Calculated properties

Calculations on In-site Mg in In1 Tl1 in R-3m (1 of 16 replaced) with PBE yield a substitutional energy of 0.02 eV.

Calculations on Si substituting for As in lautite (CuAsS) in Pnma (1 in 8) with r2SCAN yield a substitutional energy of -0.20 eV.